Computed values

| formula | symmetry | system | functional | remark | result |
|---|---|---|---|---|---|
| alpha-quartz silicon dioxide | - | germanium–oxygen defect pair (Ge_Si–O_i), charge -1, spin 1/2, about C1 symmetry | r²SCAN on HSE06 geometries | - | summed spin population Σρ(Ge) -0.02 electrons; summed spin population Σρ(O) 1.03 electrons; summed spin population Σρ(Si) -0.01 electrons |
| α-quartz germania | - | oxygen divacancy (VO–VO), charge -1, spin 1/2, about C2 symmetry | DD-PBE0 on HSE06 geometries | - | summed spin population Σρ(Ge) 0.68 electrons; summed spin population Σρ(O) 0.32 electrons |
| zinc-blende Si0.5Ge0.5 | F-43m | vacancy–hydrogen defect pair (V_Si–H_i), an ordered alloy, charge 0, spin 1/2, about Cs symmetry | r²SCAN on HSE06 geometries | - | summed spin population Σρ(Ge) 0.67 electrons; summed spin population Σρ(H) 0.04 electrons; summed spin population Σρ(Si) 0.29 electrons |
| silicon (Si) | - | germanium-vacancy complex (GeSi–VSi), charge -1, spin 3/2, about C3v symmetry | DD-PBE0 on HSE06 geometries | the ground state is unsure | summed spin population Σρ(Ge) 0.28 electrons; summed spin population Σρ(Si) 2.72 electrons |